Calculated properties

crystal, system, functional, remark, result
amorphous indium gallium zinc oxide with an atomic ratio of In:Ga:Zn = 2:3:1, "Ga atom (bonded to 4 O at 1.83 to 1.88 Å) (the 2nd highest in coupling of 5 such), defect-free quenched configuration #3", HSE06 on r2SCAN geometries, such values missed their lab check; a learned potential made the glass, quadrupole coupling C_Q of ⁷¹Ga 14.8 MHz
amorphous In-Ga oxide (In:Ga = 1:5), "Ga atom (bonded to 4 O; 3.21 Å from the defect) at interstitial H (charge -1; as a hydroxyl; nearest metals Ga at 2.5 Å, Ga at 2.5 Å, Ga at 2.6 Å, Ga at 2.6 Å and Ga at 3.0 Å)", r²SCAN, "such values missed their lab check; a learned potential made the glass; metals trap two of the electrons, and in HSE06 such forms are almost never as stable as charge +1", quadrupole coupling C_Q of ⁷¹Ga -16.7 MHz; field-gradient asymmetry η 0.37
amorphous indium gallium zinc oxide with an atomic ratio of In:Ga:Zn = 1:4:1, "Ga atom (bonded to 5 O; 3.42 Å from the defect) at an O vacancy (charge +2; the missing O was bonded to 2 Ga and 1 Zn; nearest metals Ga at 1.9 Å, Zn at 2.1 Å, Ga at 2.6 Å, Ga at 3.4 Å and Ga at 3.4 Å)", LAK on r2SCAN geometries, such values missed their lab check; a learned potential made the glass; includes a lasting rearrangement of the glass, quadrupole coupling C_Q of ⁷¹Ga -10.7 MHz
"indium gallium oxide (amorphous, 1 In per 2 Ga)", "Ga atom (bonded to 5 O; 3.90 Å from the defect) at interstitial H (charge -1; as H on metal; nearest metals In at 1.8 Å, Ga at 1.9 Å, Ga at 2.6 Å, In at 2.7 Å and Ga at 3.2 Å)", LAK on r2SCAN geometries, such values missed their lab check; a learned potential made the glass; usually not the lowest form at this charge, quadrupole coupling C_Q of ⁷¹Ga -24.0 MHz
"gallium zinc oxide (amorphous, 2 Ga per 1 Zn)", "Ga atom (bonded to 4 O; 3.53 Å from the defect) at interstitial H (charge +1; as a hydroxyl; nearest metals Ga at 2.3 Å, Zn at 2.4 Å, Ga at 2.5 Å, Ga at 2.5 Å and Zn at 2.6 Å)", r²SCAN, such values missed their lab check; a learned potential made the glass, quadrupole coupling C_Q of ⁷¹Ga 12.1 MHz; field-gradient asymmetry η 0.80
"gallium zinc oxide (amorphous, 5 Ga per 1 Zn)", "Ga atom (bonded to 4 O; 3.59 Å from the defect) at interstitial H (charge -1; as H on metal; nearest metals Ga at 1.5 Å, Zn at 2.2 Å, Ga at 2.7 Å, Ga at 3.0 Å and Ga at 3.3 Å)", LAK on r2SCAN geometries, such values missed their lab check; a learned potential made the glass; usually not the lowest form at this charge; includes a lasting rearrangement of the glass, quadrupole coupling C_Q of ⁷¹Ga -19.6 MHz
amorphous indium gallium zinc oxide with an atomic ratio of In:Ga:Zn = 1:3:2, "Ga atom (bonded to 4 O; 3.26 Å from the defect) at an O vacancy (charge 0; the missing O was bonded to 1 In and 2 Ga; nearest metals Ga at 1.8 Å, In at 1.8 Å, Ga at 2.8 Å, Ga at 3.3 Å and Zn at 3.3 Å)", LAK on r2SCAN geometries, such values missed their lab check; a learned potential made the glass, quadrupole coupling C_Q of ⁷¹Ga 21.7 MHz
amorphous indium gallium zinc oxide with an atomic ratio of In:Ga:Zn = 1:1:4, "Ga atom (bonded to 4 O; 3.97 Å from the defect) at interstitial H (charge -1; as H on metal; nearest metals Zn at 1.6 Å, Zn at 1.7 Å, In at 2.9 Å, In at 2.9 Å and Zn at 3.0 Å)", HSE06 on r2SCAN geometries, such values missed their lab check; a learned potential made the glass; usually not the lowest form at this charge, quadrupole coupling C_Q of ⁷¹Ga 12.1 MHz
"gallium zinc oxide (amorphous, 1 Ga per 2 Zn)", "Ga atom (bonded to 4 O at 1.82 to 1.86 Å) (the lower in coupling of 2 such), defect-free quenched configuration #7", HSE06 on r2SCAN geometries, such values missed their lab check; a learned potential made the glass, quadrupole coupling C_Q of ⁷¹Ga 9.5 MHz
amorphous In-Ga-Zn oxide (In:Ga:Zn = 3:2:1), "Ga atom (bonded to 4 O; 3.43 Å from the defect) at interstitial H (charge -1; as a hydroxyl; nearest metals Ga at 2.5 Å, In at 2.6 Å, Zn at 2.6 Å, Zn at 3.0 Å and In at 3.1 Å)", HSE06 on r2SCAN geometries, "such values missed their lab check; a learned potential made the glass; it may ionize in a larger cell; metals trap two of the electrons, and in HSE06 such forms are almost never as stable as charge +1; includes a lasting rearrangement of the glass", quadrupole coupling C_Q of ⁷¹Ga -11.5 MHz
amorphous Ga2O3, "Ga atom (bonded to 4 O; to 5 O without the defect; 2.49 Å from the defect) at an O vacancy (charge +2; the missing O was bonded to 4 Ga; nearest metals Ga at 2.0 Å, Ga at 2.1 Å, Ga at 2.5 Å, Ga at 2.7 Å and Ga at 3.1 Å)", r²SCAN, such values missed their lab check; a learned potential made the glass, quadrupole coupling C_Q of ⁷¹Ga 14.0 MHz; field-gradient asymmetry η 0.12
"gallium zinc oxide (amorphous, 1 Ga per 1 Zn)", "Ga atom (bonded to 4 O; 3.48 Å from the defect) at an O vacancy holding one H (charge -1; as H on metal; the missing O was bonded to 2 Ga and 1 Zn; nearest metals Ga at 1.4 Å, Ga at 2.0 Å, Zn at 2.0 Å, Ga at 3.3 Å and Ga at 3.5 Å)", HSE06 on r2SCAN geometries, such values missed their lab check; a learned potential made the glass; metals trap two of the electrons; includes a lasting rearrangement of the glass, quadrupole coupling C_Q of ⁷¹Ga -15.3 MHz